Calculated properties

r2SCAN+rVV10 predicts that the band of the Si-O stretch of OH bonded to Si (mixed with the motion of the slab's own bonds; bend of OH bonded to Si; the higher in wavenumber of 2 such; 2 modes per cell) at the reacting site before the step O-MoCl4* + SiH4 → O-MoHCl3* + SiH3Cl (earlier: MoCl5 binds at O-H and loses Cl as HCl) on alpha-cristobalite SiO2 (101) surface carrying 4.9 × 10¹⁴ single silanols/cm² (cell area 1.6 nm²) (remark: not checked against measurements) has an IIR per cell (E ⊥ surface) of 170 km/mol.